r²SCAN run on orthorhombic ZnCd₄S₅ (space group Imm2), (1 0 0) slab, 6.1 Å thick finished: specific surface energy = 0.5 J m-2
HSE06 run on Ga₄In₂Te₅Se, neutral Ga on the In site (next to 1 Ga, 2 Se and 1 Te) in a sheet, 36-atom cell, chemical potentials of the pure elements finished: E_f = -0.1 eV
r2SCAN+D3(BJ)-ATM run on YInV2O8 (space group I-4m2) finished: computed band gap = 3.1 eV
LDA run on orthorhombic Ag₂SiS₃ (space group Cmc2₁), (1 0 0) slab, 5.7 Å thick (remark: doubtful: it includes the strain energy of another functional's geometry) finished: specific surface energy = 0.3 J m-2
r2SCAN+SOC run on rhombohedral InPd₂Sr (space group R-3m), (11-20) slab, 11.5 Å thick finished: specific surface energy = 1.0 J m-2
PET-OMat-S (machine-learned potential) run on hexagonal CaAs (space group P-62m), (10-10) slab, 4.5 Å thick finished: specific surface energy = 0.8 J m-2
HSE06 run on tetragonal Al₅RuW₂ (space group P4/mmm), Ga substituting for Al (next to 8 Al and 4 W), substitution level 1/20 finished: DOS within ~0.4 eV of E_F = 0.415 states/eV per atom
HSE06+D3 run on monoclinic ZrHf₂Se₄Te₂ (space group Cm), atomically thin sheet, N = 2 layers finished: electron affinity χ = 4.8 eV
PBEsol run on rhombohedral SnSi₈C (space group R3m) finished: minimum optical phonon frequency ω_min at the Γ point (imaginary modes negative) = 52.31 1/cm
PBEsol+DMFT run on perovskite KVF3 (space group Pm-3m), Sr substituting for K, 1 in 8 (remark: not the ground state; doubtful: the result may have an error that comes from the set-up or the analysis) finished: largest long-lived d-shell local moment in the paramagnetic state = 2.980 μ_B, maximum short-time (τ = 0) d-shell moment = 3.000 μ_B
r²SCAN run on monoclinic Ga₇P₄Sb₃ (space group Cm), Si substituting for Sb (site 1 of 3), substitution level 1/9 finished: lattice parameter a = 6.974 Å, cell length b = 4.028 Å, c lattice constant = 23.40 Å, mean dopant-site bond length (CN = 4) = 2.364 Å, atomic volume change ΔΩ/Ω_0 = -1.809 %
HSE06 run on La4GaSb (space group C2/c), (100) surface, 8.2 Å film (remark: doubtful: it includes the strain energy of another functional's geometry) finished: specific surface energy = 1.0 J m-2